{"formula": "C34H42Si4", "sg": "P-1", "xc": "r²SCAN+rVV10", "electron effective mass m* [mₑ]": 2.30}
{"formula": "Ba2MnAs2", "sg": "Ibam", "xc": "r²SCAN+rVV10", "electron effective mass m* [mₑ]": 0.45}
{"formula": "Mn6O5F7", "sg": "P1", "xc": "r²SCAN+U", "electron effective mass m* [mₑ]": 5.60}
{"formula": "potassium tetrathiophosphate", "sg": "Pnma", "xc": "r²SCAN+rVV10", "electron effective mass m* [mₑ]": 2.30}
{"formula": "CsBaPuO4", "sg": "I4mm", "xc": "r²SCAN", "electron effective mass m* [mₑ]": 9.90}
{"formula": "BaCrCl4", "sg": "C2/m", "xc": "r²SCAN+U+rVV10", "electron effective mass m* [mₑ]": 4.00}
{"formula": "NaCa2YBr8", "sg": "P2/m", "xc": "r²SCAN+rVV10", "electron effective mass m* [mₑ]": 3.20}
{"formula": "Ag4MnGe2S7", "sg": "Cc", "xc": "r²SCAN", "electron effective mass m* [mₑ]": 0.26}
{"formula": "double perovskite La2NiIrO6", "xc": "r²SCAN+U", "electron effective mass m* [mₑ]": 2.80}
{"formula": "RbNiThS3", "sg": "Cmcm", "xc": "r²SCAN+rVV10", "electron effective mass m* [mₑ]": 9.40}
{"formula": "Na2FeSnO4", "sg": "P2/m", "xc": "r²SCAN+U", "electron effective mass m* [mₑ]": 0.43}
{"formula": "Rb2ScGaBr6", "sg": "R-3", "xc": "r²SCAN+rVV10", "electron effective mass m* [mₑ]": 2.00}
{"formula": "CsBF4", "sg": "Pnma", "xc": "r²SCAN", "electron effective mass m* [mₑ]": 0.56}
{"formula": "(NH4)4P2O7", "sg": "C2/c", "xc": "r²SCAN+rVV10", "electron effective mass m* [mₑ]": 0.53}
{"formula": "sodium iron double molybdate", "sg": "C2/c", "xc": "r²SCAN+U", "electron effective mass m* [mₑ]": 4.50}
{"formula": "Rb2ZrBr4F2", "sg": "C2/m", "xc": "r²SCAN+rVV10", "electron effective mass m* [mₑ]": 2.20}